According to ωB97X-D3(BJ), the gas-phase ligand exchange W(CH3)6 + AlH3 → WH(CH3)5 + AlH2(CH3) has a W-C distance (reacting bond in the first reactant) of 2.13 Å, a W-C Mayer bond order (reacting bond in the first reactant) of 1.09, a Hirshfeld charge on the W in the first reactant of 0.64 e, a Al-H distance (reacting bond in the second reactant) of 1.59 Å, a Al-H Mayer bond order (reacting bond in the second reactant) of 0.95 and a Hirshfeld charge on the Al in the second reactant of 0.49 e.